Calculated properties

With GGA-PBEsol, we obtain for tantalum ditelluride (No. 205) (remark: doubtful: it includes the strain energy of another functional's geometry) an E − E_1T of 389.0 meV/atom.